clean (-111) face of HfO2 in the monoclinic phase, C atom (in C12H10Co2O6; bonded to O, C and 2 Co) of reacted dicobalt hexacarbonyl tert-butylacetylene (rearranged), coverage 0.76 × 10¹⁴ cm⁻²
functional: r2SCAN+rVV10
remark: other products may be lower
interatomic distance between bonded C and O atoms: 1.25 Å
carbon–carbon bond length: 1.44 Å
length of the shortest carbon–cobalt bond: 2.00 Å
maximum bond distance r_max(C–Co): 2.19 Å
vertical distance above the highest heavy atom of the adsorbate-free surface: 1.8 Å

monoclinic O2Zr, complex of C replacing O and Ca replacing Zr (C_O–Ca_Zr), charge state -2, 3-fold coordinated O site, C1 symmetry
functional: RPBE at r2SCAN's lattice
C-O bond distance at the defect site: 1.543 Å

clean (100) surface of MgO, C atom (in C5HF6O2; bonded to O and 2 C; one of 2 alike) of reacted hexafluoroacetylacetone (enol) (split into C5HF6O2 (on Mg) and H (on O)), coverage 0.71 × 10¹⁴ cm⁻²
functional: r2SCAN+rVV10
remark: other products may be lower
interatomic distance between bonded C and O atoms: 1.24 Å
d_min(C–C): 1.41 Å
longest C–C bond length: 1.55 Å
vertical distance above the highest heavy atom of the adsorbate-free surface: 2.5 Å

bare Si0.5Ge0.5(100) in the p(2×2) buckled-dimer reconstruction, C atom (bonded to O and 2 C, and to Ge of the surface) of intact adsorbed acetylacetone (enol), coverage 0.82 × 10¹⁴ cm⁻²
functional: r2SCAN+rVV10
remark: one random arrangement of the alloy
interatomic distance between bonded C and O atoms: 1.43 Å
d_min(C–C): 1.49 Å
longest C–C bond length: 1.51 Å
bond length between adsorbate C and surface Ge: 2.04 Å
vertical distance above the highest heavy atom of the adsorbate-free surface: 1.5 Å

hydroxylated (001) face of anatase-phase TiO2 bearing 4.7 terminal OH groups per square nanometer, C atom (bonded to O and 2 C; one of 2 alike) of intact adsorbed acetylacetone (enol), coverage 0.78 × 10¹⁴ cm⁻²
functional: r2SCAN+rVV10
remark: the real surface's full reconstruction is left out
interatomic distance between bonded C and O atoms: 1.28 Å
d_min(C–C): 1.41 Å
longest C–C bond length: 1.49 Å
vertical distance above the highest heavy atom of the adsorbate-free surface: 1.4 Å

corundum (Al2O3), complex of C replacing Al and Cl replacing O (C_Al–Cl_O), q = +1, point group C1
functional: RPBE at r2SCAN's lattice
minimum C-O bond distance at the defect site: 1.365 Å